[r2SCAN+rVV10] a-SiO2 with OH coverage of 4.1 nm⁻², C atom (in a molecule with no bond to the surface; bonded to 2 O and C) of intact adsorbed CF3COOH, adsorbed at a surface density of 0.69 × 10¹⁴ per cm² (remark: one small patch, and a learned potential made the glass; the surface is metastable, as it has a lower form): shortest bond length C-O = 1.21 Å, longest bond length C-O = 1.31 Å, bond length C-C = 1.55 Å, height above the adsorbate-free surface's top heavy atom = -0.8 Å
[r2SCAN+rVV10] a-HfO2 with OH coverage of 6.7 nm⁻², C atom (bonded to 2 O and C) of intact adsorbed tBuCOOH, adsorbed at a surface density of 0.84 × 10¹⁴ per cm² (remark: one small patch, and a learned potential made the glass; at best metastable, as a reacted form is lower): shortest bond length C-O = 1.24 Å, longest bond length C-O = 1.30 Å, bond length C-C = 1.52 Å, height above the adsorbate-free surface's top heavy atom = -0.7 Å
[r2SCAN+rVV10] pristine (0001) facet of α-phase Al2O3, C atom (bonded to 2 O, and to O of the surface) of intact adsorbed CO2, adsorbed at a surface density of 0.73 × 10¹⁴ per cm²: shortest bond length C-O = 1.23 Å, longest bond length C-O = 1.28 Å, bond length C-O (to the surface) = 1.39 Å, height above the adsorbate-free surface's top heavy atom = 1.3 Å
[r2SCAN+rVV10] Si(100)-(2×1), with one H on each dimer atom, C atom (in CO2; bonded to 2 O, and to Si of the surface) of reacted CO2 (inserted into a surface Si-Si bond), coverage 0.85 per nm² (remark: other products may be lower): shortest bond length C-O = 1.20 Å, longest bond length C-O = 1.36 Å, bond length C-Si (to the surface) = 1.94 Å, height above the adsorbate-free surface's top heavy atom = 1.5 Å
[r2SCAN+rVV10] clean a-InGaZnO4 slab, C atom (in C2H3O2; bonded to 2 O and C) of reacted acetic acid (split into C2H3O2 (on In and Zn) and H (on O)), adsorbed at a surface density of 0.86 × 10¹⁴ per cm² (remark: one small patch, and a learned potential made the glass; other products may be lower): shortest bond length C-O = 1.26 Å, longest bond length C-O = 1.28 Å, bond length C-C = 1.50 Å, height above the adsorbate-free surface's top heavy atom = 0.5 Å
[r2SCAN+rVV10] Mo(110)-(2×1)-O (θ = 1/2, 3-fold hollow sites), C atom (bonded to 2 O and C) of intact adsorbed CF3COOH, adsorbed at a surface density of 0.89 × 10¹⁴ per cm² (remark: at best metastable, as a reacted form is lower): shortest bond length C-O = 1.25 Å, longest bond length C-O = 1.27 Å, bond length C-C = 1.54 Å, height above the adsorbate-free surface's top heavy atom = 1.9 Å